## CaLa2Sb2 (space group P4/mbm)
r2SCAN results
ρ: 5.71 g/cc
decomposition energy ΔE_d (compound minus competing phases): -6 meV atom⁻¹
cohesive energy E_c: 4.28 eV/atom
density of states at the Fermi level: 0.30 per eV per atom